Calculated properties

We ran DFT-r2SCAN on a Ga atom (neighbours O at 1.82, 1.82, 1.83 and 1.93 Å; nearest metal Zn at 3.04 Å; 2.48 Å from the defect) at interstitial H (charge +1; as a hydroxyl; nearest metals Ga at 2.5 Å, Zn at 2.6 Å, Zn at 2.9 Å, Zn at 2.9 Å and Zn at 3.0 Å) in amorphous GaZnO_x (Ga/Zn = 1/5) (remark: such values missed their lab check; a learned potential made the glass) and found that its quadrupole coupling C_Q of ⁷¹Ga is 18.5 MHz and its field-gradient asymmetry η is 0.74.
When a Zn atom (bonded to 4 O; 2.85 Å from the defect) at an O vacancy with one H 2.7 Å away (charge -1; as H on metal; the missing O was bonded to 4 In; the metals nearest to the vacant site are In at 1.9 Å, In at 2.3 Å, In at 2.6 Å, In at 2.7 Å and In at 2.8 Å) in In-Ga-Zn oxide (amorphous, 3:1:1 metal atomic ratio) is calculated with LAK on r2SCAN geometries (remark: such values missed their lab check; a learned potential made the glass; it may ionize in a larger cell; metals trap two of the electrons, and in HSE06 such forms are almost never as stable as charge +1), the quadrupole coupling C_Q of ⁶⁷Zn is -24.3 MHz.
When the vacancy-Si pair (V_O–Si_Y) in bixbyite yttrium oxide (defect charge -1, Y site with CN = 6, host d(Y–O) = 2.25–2.33 Å) is calculated with DFT-r2SCAN, the Bader charge of Y (one atom 4.2 Å from the defect's centre) is 2.20 e, the Bader charge of O (one atom 4.3 Å from the defect's centre) is -1.46 e, the Bader charge of O (one atom 4.7 Å from the defect's centre) is -1.48 e and the Bader charge of Y (one atom 5.0 Å from the defect's centre) is 2.19 e.
We ran transition-state theory with Eckart tunneling on PW6B95-D3(BJ)//ωB97X-D3(BJ) on the gas-phase abstraction Rh(EtCp)(cod) + H → Rh(cyclo[C(CH2CH2)CHCHCHCH])(cod) + H2 (cod: 1,5-cyclooctadiene) (remark: not checked against measurements) and found that its log10 of the rate constant in cm³ molecule⁻¹ s⁻¹ (100 °C, high-pressure limit) is -14.9, its log10 of the rate constant in cm³ molecule⁻¹ s⁻¹ (200 °C, high-pressure limit) is -14.1, its log10 of the rate constant in cm³ molecule⁻¹ s⁻¹ (300 °C, high-pressure limit) is -13.5 and its log10 of the rate constant in cm³ molecule⁻¹ s⁻¹ (400 °C, high-pressure limit) is -13.1.
We ran transition-state theory on ωB97M-V//r2SCAN+rVV10 on the ligand transfer F* + GeCl4 → Cl* + GeFCl3, which hands Cl to a top Al atom (originally bonded to 4 F and 2 O) on AlOF (amorphous) (surface area of 1.39 nm² per cell) (remark: r2SCAN+rVV10 missed its lab check on barriers; one site of one small amorphous model; the starting site has a lower form) and found that its log10 of the rate of crossing the barrier in s⁻¹ (from the gas at 1 Torr, per free site, 150 °C) is -4.4, its log10 of the rate of crossing the barrier in s⁻¹ (from the gas at 1 Torr, per free site, 250 °C) is -3.4, its log10 of the rate of crossing the barrier in s⁻¹ (from the gas at 1 Torr, per free site, 350 °C) is -2.8, its log10 of the rate constant of crossing the barrier in s⁻¹ (from the adsorbed state, 150 °C) is 0.8, its log10 of the rate constant of crossing the barrier in s⁻¹ (from the adsorbed state, 250 °C) is 2.9 and its log10 of the rate constant of crossing the barrier in s⁻¹ (from the adsorbed state, 350 °C) is 4.3.
We ran DFT-HSE06 on the O-H pair (O_i–H_i) in cubic indium oxide (μ_tot(q = +1) = 0 μB, μ_tot(q = 0) = 1 μB, q = +1 in a metastable atomic configuration) (remark: a lower electronic state was found; one charge is never the lowest (negative U); from an extrapolated curve; such values missed their lab check) and found that its relaxation energy (charge 0, from the geometry of charge +1) is 3.92 eV.
We ran r2SCAN with semicore states on an O atom (bonded to 3 Ga at 1.83 to 1.92 Å) (the higher in coupling of 2 such) in amorphous Ga2O3 (defect-free, quenched sample 5) (remark: such values missed their lab check; a learned potential made the glass) and found that its quadrupole coupling C_Q of ¹⁷O is 6.24 MHz.
When the aqueous cleavage of the Hf-O bond of Hf(OH)3-OAl(OH)2(H2O) (a cluster model of doped or mixed HfO2) by water (hydrolysis in pure water, 3 additional explicit water molecules) is calculated with ωB97M-V/SMD//B3LYP-D4 (remark: this method missed its lab check; the metal has fewer neighbors than in many solids, so may react far more easily than its film; the metal may hold too few waters; ωB97M-V's barriers on metals are below measured ones; forms with a further bridge, which can be much lower, were left out), the Gibbs energy barrier at 25 °C (largest rise from the reactants or any minimum reached first) is 55.0 kJ/mol and the log10 of the Eyring rate per bond in s⁻¹ (25 °C, in pure water) is 3.2.
We ran r2SCAN+rVV10//rev-vdW-DF2 on the surface reaction Ni(tmeda)Cl2(a) + Al(CH3)3(a) → Ni(tmeda)Cl(a) + Al(CH3)3Cl(a) on a slab of Al-terminated Ni2Al3(10-11) (tmeda: tetramethylethylenediamine) (remark: this method puts whole depositions too far uphill) and found that its reaction energy (each species adsorbed separately) is -0.29 eV.
We ran LAK on r2SCAN geometries on an O atom (bonded to 1 In and 3 Ga at 1.97 to 2.51 Å) in amorphous In-Ga oxide (In:Ga = 1:1) (defect-free, quenched sample 8) (remark: such values missed their lab check; a learned potential made the glass) and found that its quadrupole coupling C_Q of ¹⁷O is 3.75 MHz.
When a Zn atom (bonded to 4 O; 3.68 Å from the defect) at interstitial H (charge -1; as H on metal; nearest metals Zn at 1.7 Å, In at 1.9 Å, Zn at 2.6 Å, In at 3.2 Å and In at 3.3 Å) in amorphous In-Ga-Zn oxide (In:Ga:Zn = 5:1:3) is calculated with HSE06 on r2SCAN geometries (remark: such values missed their lab check; a learned potential made the glass; usually not the lowest form at this charge; includes a lasting rearrangement of the glass), the quadrupole coupling C_Q of ⁶⁷Zn is 21.9 MHz.
When N on O's site next to Y on Ti's site in anatase TiO2 (I41/amd) (in its lowest form at each charge) is calculated with DFT-r2SCAN (remark: the supercell may bias an open shell's anisotropy; not checked against measurements), the slope of the formation energy with tensile biaxial strain in the (001) plane (charge +1, Fermi level at the valence band top) is -122 meV/%, the slope of the formation energy with tensile strain under uniaxial stress along [100] (charge +1, Fermi level at the valence band top, minimum over orientations) is -63 meV/% and the slope of the formation energy with tensile strain under uniaxial stress along [100] (charge +1, Fermi level at the valence band top, maximum over orientations) is -36 meV/%.
We ran DFT-r2SCAN on a Ga atom (bonded to 5 O; 3.89 Å from the defect) at an O vacancy with one H 4.2 Å away (charge -1; as H on metal; the missing O was bonded to 1 In and 3 Zn; the metals nearest to the vacant site are Ga at 1.5 Å, In at 1.8 Å, Zn at 2.5 Å, Zn at 2.6 Å and Zn at 3.3 Å) in In-Ga-Zn oxide (amorphous, 1:1:4 metal atomic ratio) (remark: such values missed their lab check; a learned potential made the glass; metals trap two of the electrons, and in HSE06 such forms are almost never as stable as charge +1) and found that its quadrupole coupling C_Q of ⁷¹Ga is -15.6 MHz and its field-gradient asymmetry η is 0.24.
When substitutional Rh on the Zn site in ordered Mg0.5Zn0.5O (Pmc2_1) (ordered phase of the alloy) is calculated with DFT-HSE06, the distance from the Rh atom to its nearest neighbour, O (charge +2) is 1.90 Å, the displacement of the Rh atom from the lattice site (charge +2) is 0.33 Å, the distance from the Rh atom to its nearest neighbour, O (charge +1) is 2.03 Å, the displacement of the Rh atom from the lattice site (charge +1) is 0.30 Å, the distance from the Rh atom to its nearest neighbour, O (charge 0) is 2.12 Å and the displacement of the Rh atom from the lattice site (charge 0) is 0.04 Å.
When vanadium (V, which isn't a vacancy) on Si's site next to interstitial F in 4H-SiC (P63mc) (in its lowest form at each charge) is calculated with DD-r2SCAN (remark: not checked against measurements), the transition level above valence band (0/-1) is 1.51 eV, the pressure coefficient of the transition level's height above the valence band (0/-1) is 12 meV/GPa and the pressure coefficient of the transition level's depth below the conduction band (0/-1) is -9 meV/GPa.
We ran r2SCAN+rVV10 on HMDS/bare Ti(0001) (molecularly adsorbed at 0.84 per nm²) (remark: the slab's magnetism is unchecked; the slab's magnetism is probably much exaggerated; at best metastable, as a reacted form is lower in r2SCAN+rVV10) and found that its work function change on adsorption is -1.21 eV and its magnitude of the adsorbate's Hirshfeld spin moment is 0.89 μB.
We ran rev-vdW-DF2 on the reaction Ir(MeCp)(cod)* → Ir(cyclo[C(CH2)CHCHCHCH])(cod)* + H* on Ir(111) precovered with 5.6 NH per nm² (1.61 nm² cell, cod: 1,5-cyclooctadiene) (remark: this method missed its lab check on clean surfaces' barriers; the layer has a lower arrangement that the search missed; the barrier may be too high, as the path starts above the reactants' lowest state; the search may have missed a lower arrangement of the layer; it binds differently on the clean surface) and found that its energy of the transition state less that on the clean surface, both relative to the gas is 0.87 eV.
We ran harmonic transition-state theory on rev-vdW-DF2 on the reaction Hf(NH2)CpCl3* → HfCp(NH)Cl3* + H* on Hf/N-terminated HfN(100) (remark: this method missed its lab check on barriers) and found that its log10 of the forward rate constant in s⁻¹ (200 °C) is 3.1, its log10 of the forward rate constant in s⁻¹ (300 °C) is 4.7, its log10 of the forward rate constant in s⁻¹ (400 °C) is 5.9 and its log10 of the backward rate constant in s⁻¹ (300 °C, per site at unit coverages) is -2.5.
We ran r2SCAN with HSE06 band edges on the Ni interstitial in ordered Ga0.125Al0.875N (Cm) (ordered phase of the alloy, optimal growth conditions for incorporation, Ni chemical potential -0.66 eV relative to its elemental reference) (remark: a lower state may be missing; not checked against measurements) and found that its formation energy with Fermi level at valence band top (charge -3) is 22.01 eV.
We ran rev-vdW-DF2 on an ordered monolayer of the carboxylic acid C13H23F3O2 (R-COOH → RCOO* + ½ H2, R = 12,12,12-trifluorododecyl) on bare Ta(110) (3.26 molecules per nm², 1 per cell) (remark: not checked against measurements; a carboxylate has bent over, and binds through its carbon too) and found that its reaction energy per molecule (from the uncoated surface and the gas, negative if favourable) is -4.71 eV and its reaction energy per area (from the uncoated surface and the gas, negative if favourable) is -15.3 eV/nm².
We ran HSE06 on r2SCAN+rVV10 geometries on a parallel bilayer of CdI2-type ZnBr2 on GaSe in AbbA CaB stacking (sites lettered from the bottom, anions in capitals, strained to a common lattice) (remark: not checked against measurements) and found that its valence band maximum relative to the vacuum above (at 0.21 of the way from Γ to K) is -6.220 eV, its share of the valence band maximum on layer 1 from the bottom is 96 %, its share of the valence band maximum on layer 2 from the bottom is 4 %, its conduction band minimum relative to the vacuum above (at Γ) is -3.296 eV, its share of the conduction band minimum on layer 1 from the bottom is 83 % and its share of the conduction band minimum on layer 2 from the bottom is 17 %.
We ran DFT-r2SCAN on vacancy-mediated migration of Nb in tantalum disilicide (TaSi2) (P6_222) (substitutional on the Ta site, paired with V_Ta) (remark: not checked against measurements) and found that its solute-vacancy binding energy (positive if they attract) is 0.00 eV.
When substitutional S on the O site in IGZO (InGaZnO4) (P2/m) (Ga and Zn ordered in rows, charge 0, Cs symmetry, atom: the defect's S, with 1 Ga and 3 In as neighbours) is calculated with PBEsol at r2SCAN's lattice (remark: the structure may be metastable in r2SCAN), the single-atom (Einstein) wavenumber (stiffest axis, with all other atoms held) is 434 cm-1.
When substitutional Sn on the As site in ordered Ga0.875Al0.125As (F-43m) (ordered alloy, 16e, Ga×4 at 2.46 Å on average, optimal growth conditions for the defect, Δμ_Sn = 0 eV, Δμ_As = -0.9 eV (elemental reference)) is calculated with r2SCAN with HSE06 band edges (remark: not checked against measurements), the formation energy with Fermi level at valence band top (charge 0) is 1.28 eV, the formation energy with Fermi level at valence band top (charge -1) is 1.57 eV and the formation energy with Fermi level in mid gap is 0.83 eV.
When gaseous BCl3(SMe2) (name: trichloro(dimethyl sulfide)boron) is calculated with binary-encounter-Bethe (BEB) theory on G0W0 levels//ωB97X-D3(BJ) (remark: not checked against measurements), the total electron-impact ionization cross section at 100 eV is 21.3 Å², the total electron-impact ionization cross section at 200 eV is 16.3 Å², the total electron-impact ionization cross section at 500 eV is 9.32 Å² and the total electron-impact ionization cross section at 1000 eV is 5.58 Å².
When the band of the umbrella of CH3 bonded to O (mixed with the antisymmetric deformation of CH3 bonded to O; 2 modes per cell) at the reacting site after the step O-H* + SiPh(OMe)3 → O-SiPh(OMe)2* + MeOH on hydroxylated α-Al2O3(0001) surface with 15.3 bridging OH groups per nm² (in-plane cell area of 1.4 nm²) is calculated with r2SCAN+rVV10 (remark: such values missed their lab check in r2SCAN+rVV10; the product may have lower forms), the harmonic wavenumber (intensity-weighted mean) is 1470 cm-1 and the harmonic wavenumber with D in place of H is 1070 cm-1.
We ran HSE06 (relaxed in HSE06) + transition-state theory with r2SCAN prefactors on an O vacancy in amorphous In-Ga-Zn oxide (In:Ga:Zn = 2:1:1) (171-atom sample no. 7) (remark: a learned potential made the glass; not checked against measurements; corrected for the glass's own relaxation) and found that its log10 of the diffusivity's Arrhenius prefactor in cm²/s (charge +2, 100 to 400 °C) is -1.3.
We ran DFT-r2SCAN on a Ga atom (with a share of the trapped electrons; neighbours O at 1.91, 1.93 and 2.00 Å; nearest metal Zn at 2.47 Å; 1.42 Å from the defect) at an O vacancy (charge 0; the missing O was bonded to 1 Ga and 3 Zn; nearest metals Ga at 1.4 Å, Zn at 2.0 Å, Zn at 2.4 Å, Zn at 2.5 Å and Ga at 3.4 Å) in amorphous GaZnO_x (Ga/Zn = 1/2) (remark: a learned potential made the glass; includes a lasting rearrangement of the glass) and found that its gain of s electrons in the atom's sphere (relative to the same atom without the defect) is 0.13.
When the reaction O-SiHMe(OEt)* + O3 → O-SiH(OEt)(OOOMe)* (oxidant's insertion; following O-H* + SiHMe(OEt)2 → O-SiHMe(OEt)* + EtOH; the grafted Si is bonded to one O of the surface) on SiO2(101) surface (α-cristobalite) bearing 4.9 OH/nm² as single silanols (A = 1.63 nm² per surface cell) is calculated with r2SCAN+rVV10, the Si-O distance at the transition state (a bond that the reaction forms) is 1.81 Å, the C-O distance at the transition state (a bond that the reaction forms) is 2.92 Å, the Si-C distance at the transition state (a bond that the reaction breaks) is 2.15 Å and the lower bound on the transition state's imaginary frequency is 206 cm-1.
We ran r2SCAN on HSE06 geometries on substitutional Zr on the Mg site in periclase (magnesium oxide) (charge +1, spin 1/2, about D4h symmetry, nucleus: Zr with 6 O at 2.10 to 2.18 Å, part of the defect and with the most spin) (remark: hardly checked against measurements for such a metal; the orbital term is left out, and may be large; the isotropic part lacks core polarization; in a test radical the isotropic part was over 25% off the all-electron value) and found that its axial ⁹¹Zr hyperfine coupling b (A∥ = a + 2b) is 23.0 MHz.
We ran DFT-r2SCAN on a Zn atom (bonded to 4 O; 3.31 Å from the defect) at an O vacancy (charge 0; the missing O was bonded to 1 In and 2 Zn; nearest metals Zn at 1.6 Å, Zn at 1.6 Å, In at 2.1 Å, Zn at 2.8 Å and In at 3.0 Å) in amorphous In-Ga-Zn oxide (In:Ga:Zn = 1:1:2) (remark: not checked against measurements; a learned potential made the glass; with the core hole its sign may differ) and found that its initial-state Zn 1s binding-energy shift (relative to its element's mean in the defect-free film) is -0.11 eV and its initial-state Zn 1s binding-energy shift (relative to the same atom without the defect) is 0.06 eV.
We ran DFT-HSE06 on the La-F pair (La_Hf–F_O) in ferroelectric orthorhombic hafnium oxide (ground-state configuration in each charge state) (remark: not checked against measurements) and found that its change in formation energy at a hydrostatic volume change of -1.5% (charge -2, Fermi level at the valence band top) is 347 meV, its change in formation energy at a hydrostatic volume change of +1.5% (charge -2, Fermi level at the valence band top) is -327 meV, its change in formation energy at -2% biaxial strain in the (001) plane (charge -2, Fermi level at the valence band top) is 344 meV, its change in formation energy at +2% biaxial strain in the (001) plane (charge -2, Fermi level at the valence band top) is -368 meV, its change in formation energy at -1% strain under uniaxial stress along [100] (charge -2, Fermi level at the valence band top) is 46 meV and its change in formation energy at +1% strain under uniaxial stress along [100] (charge -2, Fermi level at the valence band top) is -46 meV.